Calculated properties

the reaction [WO$_2$(HPO$_4$)(OH)(H$_2$O)$_2$]⁻(aq) ⇌ [WO$_2$(HPO$_4$)(OH)$_2$(H$_2$O)]²⁻(aq) + H⁺(aq) (ligand, in any protonation state: phosphate) was studied in r2SCAN-D4/SMD//B3LYP-D4 with 12 explicit outer waters (remark: the same calculation in ωB97M-V/SMD missed its lab check; the method's mean absolute error on like measurements is 2.6 log units), where its pK_a at 25 °C equals 3.8. the reaction [ZnCl(H$_2$O)$_5$]⁺ ⇌ [ZnCl(OH)(H$_2$O)$_2$] + 2 H$_2$O + H⁺ in aqueous solution was studied in ωB97M-V/SMD//B3LYP-D4 with 12 explicit outer waters (remark: this method missed its lab check; the method's mean absolute error on like measurements is 1.6 log units), where its pK_a at 25 °C equals 7.0 and its standard Gibbs free energy of reaction at 25 °C equals 39.9 kJ/mol. Within ωB97M-V/SMD//B3LYP-D4 with no outer waters and a literature proton hydration energy, [Ta(C$_2$O$_4$)(OH)$_3$(H$_2$O)] = [Ta(C$_2$O$_4$)(OH)$_4$]⁻ + H⁺ in aqueous solution (ligand, in any protonation state: oxalate) (remark: this method missed its lab check; the method's mean absolute error on like measurements is 4.1 log units) is found to have a pK_a at 25 °C of -0.4 and a standard Gibbs free energy of reaction at 25 °C of -2.5 kJ/mol. Within PBE0-D3(BJ)/SMD//B3LYP-D4 with no outer waters and a literature proton hydration energy, H⁺ release from [Fe(NH$_3$)$_3$(H$_2$O)$_3$]²⁺ yielding [Fe(NH$_3$)$_3$(OH)(H$_2$O)]⁺ + H$_2$O in water (remark: the same calculation in ωB97M-V/SMD missed its lab check; the method's mean absolute error on like measurements is 4.1 log units) is found to have a pK_a at 25 °C of 10.2. the aqueous equilibrium [MnCl(H2O)5]⁺ ⇌ [MnCl(OH)(H2O)4] + H⁺ was studied in r2SCAN-D4/SMD//B3LYP-D4 with no outer waters and a literature proton hydration energy (remark: the same calculation in ωB97M-V/SMD missed its lab check; the method's mean absolute error on like measurements is 4.0 log units; a structure keeps a stray imaginary mode), where its pK_a at 25 °C equals 14.1. Within ωB97M-V/SMD//B3LYP-D4 with 12 explicit outer waters, the reaction [MoO$_3$(H$_3$SiO$_4$)]⁻(aq) ⇌ [MoO$_3$(H$_2$SiO$_4$)]²⁻(aq) + H⁺(aq) (ligand, in any protonation state: silicate) (remark: this method missed its lab check; the method's mean absolute error on like measurements is 1.6 log units) is found to have a pK_a at 25 °C of 10.3 and a standard Gibbs free energy of reaction at 25 °C of 58.8 kJ/mol. Within PBE0-D3(BJ)/SMD//B3LYP-D4 with 12 explicit outer waters, the aqueous equilibrium [CrO3(OH)]⁻ ⇌ [CrO4]²⁻ + H⁺ (remark: the same calculation in ωB97M-V/SMD missed its lab check; the method's mean absolute error on like measurements is 2.2 log units) is found to have a pK_a at 25 °C of 3.8. Within r2SCAN-D4/SMD//B3LYP-D4 with no outer waters and a literature proton hydration energy, [ZrCl(OH)$_3$(H$_2$O)$_2$] = [ZrCl(OH)$_4$(H$_2$O)]⁻ + H⁺ in aqueous solution (remark: the same calculation in ωB97M-V/SMD missed its lab check; the method's mean absolute error on like measurements is 4.0 log units) is found to have a pK_a at 25 °C of 7.9. the deprotonation of [In(C$_6$H$_5$O$_7$)(H$_2$O)$_4$] in water to give [In(C$_6$H$_5$O$_7$)(OH)(H$_2$O)$_2$]⁻, H$_2$O and H⁺ (ligand, in any protonation state: citrate) was studied in PBE0-D3(BJ)/SMD//B3LYP-D4 with 12 explicit outer waters (remark: the same calculation in ωB97M-V/SMD missed its lab check; the method's mean absolute error on like measurements is 2.2 log units), where its pK_a at 25 °C equals 1.0. the aqueous equilibrium [Co(C6H6O7)(H2O)3] ⇌ [Co(C6H5O7)(H2O)3]⁻ + H⁺ (ligand, in any protonation state: citrate) was studied in r2SCAN-D4/SMD//B3LYP-D4 with no outer waters and a literature proton hydration energy (remark: the same calculation in ωB97M-V/SMD missed its lab check; the method's mean absolute error on like measurements is 4.0 log units), where its pK_a at 25 °C equals 3.5. [WO$_2$Cl$_2$(H$_2$O)$_2$] = [WO$_2$Cl$_2$(OH)(H$_2$O)]⁻ + H⁺ in aqueous solution was studied in ωB97M-V/SMD//B3LYP-D4 with 12 explicit outer waters (remark: this method missed its lab check; the method's mean absolute error on like measurements is 1.6 log units), where its pK_a at 25 °C equals -2.4 and its standard Gibbs free energy of reaction at 25 °C equals -13.6 kJ/mol. the aqueous equilibrium HI ⇌ I⁻ + H⁺ was studied in PBE0-D3(BJ)/SMD//B3LYP-D4 with 12 explicit outer waters (remark: the method's mean absolute error on like measurements is 1.6 log units; a species often fell apart among outer waters), where its pK_a at 25 °C equals -16.0. Within ωB97M-V/C-PCM//B3LYP-D4 with no outer waters and a literature proton hydration energy, the dissociation of C$_2$H$_4$N$_4$ into H⁺ and C$_2$H$_3$N$_4$⁻ in aqueous solution (ligand, in any protonation state: 3-amino-1,2,4-triazole) (remark: the same calculation in ωB97M-V/SMD missed its lab check) is found to have a pK_a at 25 °C of 14.4. Within ωB97M-V/C-PCM//B3LYP-D4 with no outer waters and a literature proton hydration energy, the reaction [CrF(H$_2$O)$_5$]²⁺ ⇌ [CrF(OH)(H$_2$O)$_4$]⁺ + H⁺ in aqueous solution (remark: the same calculation in ωB97M-V/SMD missed its lab check) is found to have a pK_a at 25 °C of -4.4. H⁺ dissociation from C$_5$H$_{10}$NO$_2$⁺ (the conjugate acid of C$_5$H$_9$NO$_2$) in aqueous medium (ligand, in any protonation state: L-prolinate) was studied in ωB97M-V/SMD//B3LYP-D4 with no outer waters and a literature proton hydration energy (remark: this method missed its lab check; the method's mean absolute error on like measurements is 3.0 log units), where its pK_a at 25 °C equals 0.5 and its standard Gibbs free energy of reaction at 25 °C equals 3.1 kJ/mol. the aqueous equilibrium [Ru(C4H4O6)(H2O)4]⁺ ⇌ [Ru(C4H3O6)(H2O)3] + H2O + H⁺ (ligand, in any protonation state: L-tartrate) was studied in ωB97M-V/C-PCM//B3LYP-D4 with no outer waters and a literature proton hydration energy (remark: the same calculation in ωB97M-V/SMD missed its lab check), where its pK_a at 25 °C equals -5.7. Within ωB97M-V/SMD//B3LYP-D4 with 12 explicit outer waters, the reaction [CrF$_4$(H$_2$O)$_2$]⁻(aq) ⇌ [CrF$_4$(OH)(H$_2$O)]²⁻(aq) + H⁺(aq) (remark: this method missed its lab check; the method's mean absolute error on like measurements is 1.6 log units) is found to have a pK_a at 25 °C of 9.7 and a standard Gibbs free energy of reaction at 25 °C of 55.4 kJ/mol. the solution-phase ionization [TeO$_2$(OH)]⁻ + H$_2$O ⇄ [TeO$_2$(OH)$_2$]²⁻ + H⁺ (solvent: water) was studied in LC-ωPBE-D3(BJ)/SMD//B3LYP-D4 with no outer waters and a literature proton hydration energy (remark: the same calculation in ωB97M-V/SMD missed its lab check; the method's mean absolute error on like measurements is 4.1 log units), where its pK_a at 25 °C equals 22.1. the reaction [TaF$_5$(OH)]⁻(aq) ⇌ [TaOF$_5$]²⁻(aq) + H⁺(aq) was studied in DLPNO-CCSD(T)/CBS//B3LYP-D4 plus ωB97M-V/SMD solvation with no outer waters and a literature proton hydration energy (remark: the same calculation in ωB97M-V/SMD missed its lab check; the method's mean absolute error on like measurements is 4.4 log units), where its pK_a at 25 °C equals 7.1. the aqueous equilibrium [FeF3(H2O)3] ⇌ [FeF3(OH)(H2O)2]⁻ + H⁺ was studied in r2SCAN-D4/SMD//B3LYP-D4 with no outer waters and a literature proton hydration energy (remark: the same calculation in ωB97M-V/SMD missed its lab check; the method's mean absolute error on like measurements is 4.0 log units), where its pK_a at 25 °C equals 6.6. Within ωB97M-V/SMD//B3LYP-D4 with no outer waters and a literature proton hydration energy, the aqueous equilibrium [TaF4(OH)(H2O)] ⇌ [TaF4(OH)2]⁻ + H⁺ (remark: this method missed its lab check; the method's mean absolute error on like measurements is 4.1 log units) is found to have a pK_a at 25 °C of -3.8 and a standard Gibbs free energy of reaction at 25 °C of -21.5 kJ/mol. the reaction [Ni(C$_2$H$_8$N$_2$)(H$_2$O)$_4$]²⁺ ⇌ [Ni(C$_2$H$_8$N$_2$)(OH)(H$_2$O)$_3$]⁺ + H⁺ in aqueous solution (ligand, in any protonation state: ethylenediamine) was studied in r2SCAN-D4/SMD//B3LYP-D4 with 12 explicit outer waters (remark: the same calculation in ωB97M-V/SMD missed its lab check; the method's mean absolute error on like measurements is 2.6 log units), where its pK_a at 25 °C equals 5.6. Within ωB97M-V/C-PCM//B3LYP-D4 with no outer waters and a literature proton hydration energy, the deprotonation of [SbF$_2$(OH)(H$_2$O)$_2$] in water to give [SbF$_2$(OH)$_2$]⁻, H$_2$O and H⁺ (remark: the same calculation in ωB97M-V/SMD missed its lab check) is found to have a pK_a at 25 °C of 2.2. Within ωB97M-V/SMD//B3LYP-D4 with no outer waters and a literature proton hydration energy, the deprotonation of [Cu(C$_2$HO$_4$)(H$_2$O)$_2$] in water to give [Cu(C$_2$O$_4$)(H$_2$O)]⁻, H$_2$O and H⁺ (ligand, in any protonation state: oxalate) (remark: this method missed its lab check; the method's mean absolute error on like measurements is 4.1 log units) is found to have a pK_a at 25 °C of 0.8 and a standard Gibbs free energy of reaction at 25 °C of 4.8 kJ/mol. the ionization equilibrium [Ge(H$_3$SiO$_4$)(OH)$_3$] + H$_2$O ⇌ H⁺ + [Ge(H$_3$SiO$_4$)(OH)$_4$]⁻ in water (ligand, in any protonation state: silicate) was studied in DLPNO-CCSD(T)/CBS//B3LYP-D4 plus ωB97M-V/SMD solvation with no outer waters and a literature proton hydration energy (remark: the same calculation in ωB97M-V/SMD missed its lab check; the method's mean absolute error on like measurements is 4.4 log units), where its pK_a at 25 °C equals 11.1. Within ωB97M-V/SMD//B3LYP-D4 with 12 explicit outer waters, the ionization of neutral ZnF$_2$(H$_2$O)$_4$ in water yielding the ZnF$_2$(OH)(H$_2$O)⁻ anion, H⁺ and 2 H$_2$O (remark: this method missed its lab check; the method's mean absolute error on like measurements is 1.6 log units) is found to have a pK_a at 25 °C of 11.6 and a standard Gibbs free energy of reaction at 25 °C of 66.4 kJ/mol. Within PBE0-D3(BJ)/SMD//B3LYP-D4 with 12 explicit outer waters, the reaction [Sc(HO$_2$)(H$_2$O)$_5$]²⁺ ⇌ [Sc(HO$_2$)(OH)(H$_2$O)$_4$]⁺ + H⁺ in aqueous solution (ligand, in any protonation state: peroxide) (remark: the same calculation in ωB97M-V/SMD missed its lab check; the method's mean absolute error on like measurements is 2.2 log units) is found to have a pK_a at 25 °C of 1.5. Within ωB97M-V/SMD//B3LYP-D4 with 12 explicit outer waters, the solution-phase ionization [GeCl$_3$(OH)$_2$]⁻ + H$_2$O ⇄ [GeCl$_3$(OH)$_3$]²⁻ + H⁺ (solvent: water) (remark: this method missed its lab check; the method's mean absolute error on like measurements is 1.6 log units) is found to have a pK_a at 25 °C of 6.4 and a standard Gibbs free energy of reaction at 25 °C of 36.4 kJ/mol. the acid dissociation equilibrium [Fe(C$_6$H$_5$N$_3$)(H$_2$O)$_5$]³⁺ ⇌ [Fe(C$_6$H$_5$N$_3$)(OH)(H$_2$O)$_4$]²⁺ + H⁺ in water (ligand, in any protonation state: benzotriazole) was studied in r2SCAN-D4/SMD//B3LYP-D4 with no outer waters and a literature proton hydration energy (remark: the same calculation in ωB97M-V/SMD missed its lab check; the method's mean absolute error on like measurements is 4.0 log units), where its pK_a at 25 °C equals -7.6. the acid dissociation equilibrium [Cr(C$_3$H$_4$N$_2$)(H$_2$O)$_5$]³⁺ ⇌ [Cr(C$_3$H$_4$N$_2$)(OH)(H$_2$O)$_4$]²⁺ + H⁺ in water (ligand, in any protonation state: pyrazole) was studied in PBE0-D3(BJ)/SMD//B3LYP-D4 with no outer waters and a literature proton hydration energy (remark: the same calculation in ωB97M-V/SMD missed its lab check; the method's mean absolute error on like measurements is 4.1 log units), where its pK_a at 25 °C equals -3.0. Within ωB97M-V/SMD//B3LYP-D4 with 12 explicit outer waters, the aqueous equilibrium [Ru(C3H2O4)(H2O)4]⁺ ⇌ [Ru(C3H2O4)(OH)(H2O)3] + H⁺ (ligand, in any protonation state: malonate) (remark: this method missed its lab check; the method's mean absolute error on like measurements is 1.6 log units) is found to have a pK_a at 25 °C of 4.7 and a standard Gibbs free energy of reaction at 25 °C of 26.9 kJ/mol. the dissociation of C$_5$H$_8$O$_2$ into H⁺ and C$_5$H$_7$O$_2$⁻ in aqueous solution (ligand, in any protonation state: acetylacetonate) was studied in DLPNO-CCSD(T)/CBS//B3LYP-D4 plus ωB97M-V/SMD solvation with no outer waters and a literature proton hydration energy (remark: the same calculation in ωB97M-V/SMD missed its lab check; the method's mean absolute error on like measurements is 3.2 log units), where its pK_a at 25 °C equals 15.4.